Computed values

DD-PBE0 on HSE06 geometries gives Si on Hf's site next to interstitial O in monoclinic HfO2 in P21/c (charge +1, spin 1/2, about C1 symmetry, nucleus: O with 4 Hf at 2.12 to 2.24 Å, 3.58 Å from the atom with the most spin) an isotropic hyperfine interaction with the oxygen-17 nucleus of -4.70 MHz, an A_dip(¹⁷O) (A∥ = A_iso + 2A_dip) of -3.28 MHz, an e²qQ/h for ¹⁷O of -0.74 MHz and a N↑ − N↓ in the atom's Voronoi cell of 0.018 electrons.
r2SCAN on HSE06 geometries gives V_Al in corundum (aluminum(III) oxide) (charge +3, spin 2, about C1 symmetry, nucleus: O with 3 Al at 1.88 to 1.96 Å, with the most spin, mean of 3 alike) (remark: a lower, rearranged state exists; the state is in doubt; the ground state is unsure; in a test radical the isotropic part was over 25% off the all-electron value) an isotropic hyperfine interaction with the oxygen-17 nucleus of -23.9 MHz and an A_dip(¹⁷O) (A∥ = A_iso + 2A_dip) of -27.7 MHz.
HSE06 gives Co_Zn in wurtzite zinc monoxide (charge +1, spin 2, about Cs symmetry, nucleus: O with 4 Zn at 1.95 to 1.98 Å, 4.96 Å from the atom with the most spin, mean of 6 alike) an isotropic hyperfine interaction with the oxygen-17 nucleus of -0.32 MHz, an A_dip(¹⁷O) (A∥ = A_iso + 2A_dip) of -0.22 MHz, an e²qQ/h for ¹⁷O of -0.34 MHz, an asymmetry parameter η of 0.38, a N↑ − N↓ in the atom's Voronoi cell of 0.003 electrons and a N_p↑ − N_p↓ in the atom's PAW sphere of 0.003 electrons.
r2SCAN on HSE06 geometries gives a vacancy of Zn next to interstitial H in InGaZnO4 in P2/m (Ga and Zn ordered in rows, charge 0, spin 1/2, about C1 symmetry, nucleus: O with 1 Ga at 1.89 Å and 1 Zn at 2.00 Å, with the most spin) (remark: this charge is never the stable one; in a test radical the isotropic part was over 25% off the all-electron value) an isotropic hyperfine interaction with the oxygen-17 nucleus of -94.9 MHz and an A_dip(¹⁷O) (A∥ = A_iso + 2A_dip) of -118 MHz.
DD-PBE0 on HSE06 geometries predicts that Si_Zr in m-zirconium(IV) oxide (charge -1, spin 1/2, about C1 symmetry, nucleus: O with 1 Si at 1.69 Å and 2 Zr at 2.15 to 2.16 Å, 1.69 Å from the atom with the most spin) has an isotropic hyperfine interaction with the oxygen-17 nucleus of -30.6 MHz, an A_dip(¹⁷O) (A∥ = A_iso + 2A_dip) of -8.07 MHz, an e²qQ/h for ¹⁷O of 2.37 MHz and a N↑ − N↓ in the atom's Voronoi cell of 0.047 electrons.
r2SCAN on HSE06 geometries predicts that the (Hᵢ–Hᵢ) defect complex in hexagonal lanthanum sesquioxide (charge -1, spin 1/2, about C2 symmetry, nucleus: O with 4 La at 2.36 to 2.45 Å and 1 H at 2.46 Å, 2.46 Å from the atom with the most spin, mean of 2 alike) (remark: this charge is never the stable one; in a test radical the isotropic part was over 25% off the all-electron value) has an isotropic hyperfine interaction with the oxygen-17 nucleus of -14.3 MHz and an A_dip(¹⁷O) (A∥ = A_iso + 2A_dip) of -10.1 MHz.
r2SCAN on HSE06 geometries predicts that La_Zr in hafnium zirconate in Pc (polar orthorhombic phase, Hf and Zr in alternate (001) planes, charge 0, spin 1/2, about C1 symmetry, nucleus: O with 1 O at 2.08 Å, 2 Hf at 2.19 to 2.34 Å and 2 Zr at 2.21 to 2.27 Å, 2.08 Å from the atom with the most spin) (remark: a lower, rearranged state exists; in a test radical the isotropic part was over 25% off the all-electron value) has an isotropic hyperfine interaction with the oxygen-17 nucleus of -87.4 MHz and an A_dip(¹⁷O) (A∥ = A_iso + 2A_dip) of -62.5 MHz.
DD-PBE0 on HSE06 geometries predicts that the (V_Mg–V_O) defect complex in periclase (magnesium monoxide) (charge -1, spin 1/2, about C4v symmetry, nucleus: O with 5 Mg at 1.99 to 2.06 Å, 4.81 Å from the atom with the most spin, mean of 4 alike) has an isotropic hyperfine interaction with the oxygen-17 nucleus of -7.99 MHz, an A_dip(¹⁷O) (A∥ = A_iso + 2A_dip) of -1.61 MHz, an e²qQ/h for ¹⁷O of 1.30 MHz and a N↑ − N↓ in the atom's Voronoi cell of 0.013 electrons.